Computed values

PBEsol on HSE06 geometries gives N on O's site in anatase TiO2 (space group I41/amd) (charge +2, spin 1/2, about Cs symmetry, nucleus: O with 1 N at 1.37 Å and 2 Ti at 1.96 to 2.09 Å, 1.37 Å from the atom with the most spin) (remark: this charge is never the stable one) an isotropic hyperfine interaction with the oxygen-17 nucleus of -13.2 MHz, an anisotropic ¹⁷O hyperfine coupling constant b (A∥ = a + 2b) of -48.2 MHz, a ¹⁷O NQCC of -9.21 MHz and an atomic spin population (Voronoi partitioning) of 0.278 electrons. LAK on r²SCAN geometries gives an O atom (neighbours In at 2.16 Å (which has 6 O), In at 2.16 Å (4 O), In at 2.19 Å (5 O), In at 2.34 Å (6 O); 3.25 Å from the defect) at an O vacancy (charge +1; the missing O was bonded to 1 In and 3 Zn; nearest metals In at 2.1 Å, Zn at 2.2 Å, Zn at 2.5 Å, Zn at 2.7 Å and Zn at 3.3 Å) in amorphous oxide with a metal composition of In:Ga:Zn = 3:1:1 (remark: a learned potential made the glass; it may ionize in a larger cell; this form is never the stable one in HSE06) a s contribution to the local spin moment in the PAW sphere of 0.008 electrons and a p-electron spin moment of the atom within its PAW sphere of 0.040 electrons. r²SCAN+rVV10//PBE0-D3(BJ) predicts that the gas-phase reaction Al(dmap)Cl2 → AlHCl2 + CH3N(CH3)CH2C(CH3)O (dmap: 1-dimethylamino-2-propoxide) (remark: not checked against measurements) has a reaction enthalpy Δ<sub>r</sub>H at T = 298 K of 323.4 kJ/mol. r²SCAN on r²SCAN+rVV10 geometries predicts that an S atom (bonded to O and Si of the surface) of reacted atomic S (turned into HOS (with OH from the slab, on Si)) on SiO<sub>2</sub>(101) (α-cristobalite, single SiOH: 4.9 nm⁻²) (surface coverage 0.61 nm⁻²) (remark: other products may be lower) has an atoms-in-molecules (AIM) charge on S in the ground state of -0.17 e, a Bader charge of S with the core hole (hole charge included) of 0.16 e and an adsorbate's uptake of Bader electrons in response to core ionisation (overstates the charge transfer) of 0.68. HSE06 (partly with r²SCAN force constants) + T-matrix and Boltzmann transport gives substitutional Ru on the Si site in 3C-SiC (space group F-43m) (electrically neutral) (remark: the same calculation in r2SCAN missed its lab check; may not be converged in the phonon mesh; rough, as it's largely extrapolated to long waves; from a small supercell, whose images affect the defect strongly) a lattice thermal conductivity (LTC) with 1 × 10^21 defects/cm^3 at T = 300 K of 80.1 W/mK. r²SCAN-D4//PBE0-D3(BJ) predicts that the gas-phase reaction Hf(NMe2)4 + NH3 → Hf(NH2)(NMe2)3 + HNMe2 (remark: not checked against measurements) has a reaction enthalpy ΔH<sub>r</sub> at T = 298 K of 5.5 kJ/mol. r²SCAN + T-matrix and Boltzmann transport predicts that a N interstitial defect in Si (q = +1, n<sub>def</sub> = 1 × 10²⁰ cm⁻³, no scattering by free carriers) (remark: this method missed its lab check on dopants that give free carriers; rough, as an atom is too loosely held to be harmonic) has a mean inverse phonon lifetime at 1 THz from defect-induced force-constant changes alone of 0.72 ns⁻¹, a mean inverse phonon lifetime at 1.5 THz from defect-induced force-constant changes alone of 7.3 ns⁻¹, a mean inverse phonon lifetime at 2 THz from defect-induced force-constant changes alone of 140 ns⁻¹, a mean inverse phonon lifetime at 3 THz from defect-induced force-constant changes alone of 42 ns⁻¹, a mean inverse phonon lifetime at 4 THz from defect-induced force-constant changes alone of 82 ns⁻¹ and a mean inverse phonon lifetime at 6 THz from defect-induced force-constant changes alone of 90 ns⁻¹. ωB97M-V predicts that the gas-phase reaction MoHI3 → MoI2 + HI (remark: spin-contaminated) has a magnitude of the imaginary vibrational frequency at the first-order saddle point of 582 1/cm, a breaking Mo-H bond length in the transition state of 2.528 Å, a breaking Mo-I bond length in the transition state of 2.762 Å and an I···H separation in the TS structure for the nascent bond of 1.643 Å. detailed balance with unit sticking on optB88-vdW//rev-vdW-DF2 gives CH<sub>3</sub>CH(CH<sub>3</sub>)OH on a C54 TiSi<sub>2</sub>(131) surface terminated by both Si and Ti atoms (indexed with a < b < c) (remark: the same calculation in rev-vdW-DF2 missed its lab check on binding energies) a log10(k<sub>d</sub>/s⁻¹) for desorption at 200 °C of 0.6, a log10(k<sub>d</sub>/s⁻¹) for desorption at 300 °C of 3.3 and a log10(k<sub>d</sub>/s⁻¹) for desorption at 400 °C of 5.2. DD-RSH-CAM predicts that substitutional Ba on the W site in 2H-WSe<sub>2</sub> (remark: not converged with the cell's size; a charge may not be stable) has a (1+/0) thermodynamic transition level above the valence band edge of 0.00 eV and a (1+/0) thermodynamic transition level below the conduction band edge of 1.51 eV. optB86b-vdW gives a bilayer of α-In2Se3-type Ga2Se3 (fourfold side down) on α-In2Se3-type Ga2Se3 (fourfold side up) in AcBbA CbBaC stacking (stacking written from the bottom layer up, anion sites capitalized) (remark: not checked against measurements) an interlayer C-mode frequency (rigid-layer approximation) of 13.2 1/cm and a rigid-layer LBM frequency of 21.9 1/cm. r²SCAN gives an O atom (bonded to 1 In and 2 Ga; 1.68 Å from the defect) at an O vacancy holding two H (charge +2; as one H on metal and a hydroxyl; the missing O was bonded to 1 In, 1 Ga and 2 Zn; nearest metals In at 1.8 Å, Zn at 2.0 Å, Zn at 2.2 Å, Ga at 2.4 Å and Zn at 3.6 Å) in amorphous In-Ga-Zn oxide (In:Ga:Zn = 2:1:1) (remark: such values missed their lab check; a learned potential made the glass) a C_Q(¹⁷O) of -3.63 MHz and a quadrupolar asymmetry of 0.71.